compound & space group & system & method & remark & result & measured \\
\hline
(001)-oriented scheelite-type ReAgO$_4$ surface & - & film thickness 11.6 Å & BLYP & doubtful: it includes the strain energy of another functional's geometry & surface energy σ 0.07 J/m² & - \\
InGaSeTe & R3m & N substituting for Se, under +1% of biaxial strain in the (0001) plane (on the ordered crystal's own axes), 1 in 7 & PBE+D3(BJ) & - & energy of substitution 2.48 eV & - \\
SrCaSTe & R3m & neutral S vacancy, 28-atom cell & r²SCAN+D4 & - & calculated largest spacing between adjacent energy levels near the Fermi level 1.211 eV; calculated energy gap between occupied and unoccupied states 0.436 eV & - \\
WSSe & - & 2D sheet & r²SCAN & doubtful & valence band maximum below the vacuum level 5.98 eV & - \\
CoScLiH$_5$ & P4/nmm & Hf$_{Sc}$ center, 1 of 4 replaced & r²SCAN & - & largest single-site spin moment (m$_{max}$) 0.234 Bohr magnetons & - \\
(100)-oriented ordered Ga$_{0.8}$Al$_{0.2}$As surface & Imm2 & film thickness 4.0 Å & HSE06@PBE & doubtful: the k-points may have missed a band edge, or a crossing of bands & electron affinity 3.44 eV & - \\
delafossite CoPdO$_2$ & - & N$_{O}$ center, 25% N doping & GGA-PBE & - & cell spin magnetic moment 0.535 Bohr magnetons; largest single-site spin moment (m$_{max}$) 0.367 Bohr magnetons & - \\
LiBr & I4/mmm & with +2% equibiaxial strain applied parallel to (001) & GGA-PBE & - & a-axis lattice constant 3.973 Å; lattice constant c 5.429 Å & - \\
(110)-oriented CeTe surface & Pm-3m & film thickness 8.0 Å & LDA & - & total magnetic moment per atom 0.64 μ_B/atom & - \\
ordered MgGe$_{0.5}$Sn$_{0.5}$N$_2$ & Pc & - & GGA-PBE & - & hole conductivity effective mass (directional harmonic mean) 0.508 m₀ & - \\
ScCl$_3$ & R-3 & 2D sheet, layer count 2 & LDA & - & m$_e$* 1.72 m₀ & - \\
ordered Ba$_{0.25}$Sr$_{0.75}$ZrO$_3$ & Im-3m & - & GGA-PBE & doubtful: the cell and its end members may not have kept one structure & enthalpy of mixing ΔH$_{mix}$ from the Pm-3m end members BaZrO$_3$ and SrZrO$_3$ 0.916 meV/atom & - \\
(010)-oriented ordered Ta$_{0.5}$Nb$_{0.5}$Ga$_3$ surface & C2/m & film thickness 7.7 Å & PET-MAD-S 1.6 (machine-learned potential) & - & surface energy σ 1.60 J/m² & - \\
BAlAsSb & Pmm2 & neutral Vac$_{As}$ center, 32-atom host supercell, chemical potentials taken from the elemental phases & PET-OMAD-S (machine-learned potential) & - & ΔE$_f$ 0.70 eV & - \\
Al$_3$As$_2$Sb & P3m1 & Sn$_{Sb}$ center, 1 of 4 replaced & GGA-PBE & doubtful: it includes the strain energy of another functional's geometry & energy of substitution 1.02 eV & - \\
MoWTaS$_6$ & - & Br$_{S}$ center (next to 1 Ta and 2 W) in a sheet, 1 of 30 replaced & r²SCAN & - & a-axis lattice constant 3.256 Å; lattice constant b 16.88 Å; thickness d from the bottommost to the topmost atom 3.397 Å; average distance from the dopant site to its 3 nearest neighbors 2.653 Å; ΔA$_{atom}$/A$_{atom}$ 0.101 % & - \\
sudburyite (PdSb) & - & - & GGA-PBE & - & a-axis lattice constant 4.137 Å; lattice constant c 5.691 Å; ρ$_{calc}$ 8.983 g/cc; nearest-neighbor distance averaged over all atoms 2.780 Å; minimum nearest-neighbour distance 2.780 Å & a = 4.078, c = 5.593 Å (NiAs type), density 9.41 g/cm³ (sudburyite, X-ray density) \\
Ge$_7$Si$_5$ & P3m1 & neutral Vac$_{Ge}$ center (site 4 of 7), 48-atom supercell & r²SCAN & doubtful: the moment doesn't fit the electron count, so bands are partly filled on this k-mesh & cell spin magnetic moment 0.667 Bohr magnetons; largest single-site spin moment (m$_{max}$) 0.172 Bohr magnetons & - \\
(001)-oriented FeB-type MnB surface & - & film thickness 6.2 Å & r²SCAN & - & average DOS within approximately ±0.2 eV of the Fermi level 0.498 states/eV per atom; near-E$_F$ spin polarization -37.02 %; largest single-site spin moment (m$_{max}$) 3.375 Bohr magnetons & - \\
(11-20)-oriented ordered CdSe$_{0.5}$Te$_{0.5}$ surface & P3m1 & film thickness 4.4 Å & PET-OMat-S (machine-learned potential) & - & surface energy σ 0.15 J/m² & - \\
rock-salt TiN & Fm-3m & - & LDA & - & average DOS within approximately ±0.2 eV of the Fermi level 0.403 states/eV per atom; average v$_F$ 7.313 10⁵ m/s & - \\
ordered Ge$_{0.25}$Si$_{0.75}$ & P2/m & neutral Vac$_{Si}$ center (next to 4 Si), 32-atom supercell & GGA-PBEsol & doubtful & cell spin magnetic moment 0.482 Bohr magnetons; largest single-site spin moment (m$_{max}$) 0.079 Bohr magnetons & - \\
InSbY3Al3N8 & No. 6 & - & PET-OMat-S+D3(BJ) (machine-learned potential) & - & bulk modulus B 105 GPa & - \\
(0001)-oriented alpha-Ga$_2$O$_3$ surface & - & film thickness 4.5 Å & SCAN & doubtful: it includes the strain energy of another functional's geometry & surface energy σ 1.36 J/m² & - \\
(110)-oriented LiGe surface & I4$_1$/a & film thickness 3.5 Å & GGA-PBEsol & - & average DOS within approximately ±0.2 eV of the Fermi level 0.307 states/eV per atom & - \\
Pb2TeSe & P4/mmm & - & GGA-PBEsol & - & ρ$_{calc}$ 8.318 g/cc; nearest-neighbor distance averaged over all atoms 3.140 Å; average distance from Se to its 6 nearest neighbors 3.141 Å; average distance from Te to its 6 nearest neighbors 3.141 Å & - \\
TiCo4Al & F-43m & Pb substituting for Al, 1 in 4 & PET-OMat-S (machine-learned potential) & - & energy of substitution 2.02 eV & - \\
(110)-oriented SiO$_2$ surface & I-4 & film thickness 18.8 Å & PBE+D3(BJ) & doubtful: it includes the strain energy of another functional's geometry & surface energy σ 1.63 J/m² & SiO2 (phase not stated): mean surface energy 0.307 J/m² (silica) \\
ordered W$_{0.5}$Mo$_{0.5}$S$_2$ & P-6m2 & neutral Cu$_{i}$ center, 24-atom host supercell, chemical potentials taken from the elemental phases & LDA & doubtful: it includes the strain energy of another functional's geometry & ΔE$_f$ 1.44 eV & - \\
(10-10)-oriented wurtzite InAs surface & P6$_3$mc & film thickness 11.2 Å & GGA-PBEsol & - & surface energy σ 0.48 J/m² & InAs (F-43m): surface energy 0.43 J/m² (single crystal, (110) face, indentation) \\
(110)-oriented B1 AlN surface & - & film thickness 5.7 Å & SCAN & - & valence band maximum below the vacuum level 4.80 eV & AlN (P63mc): ionisation energy 9.5 eV (air-exposed epitaxial film, unchanged after sputter and anneal, synchrotron ARUPS) \\
MoSTe & R3m & - & HSE06@PBE & - & calculated direct band gap 1.884 eV & - \\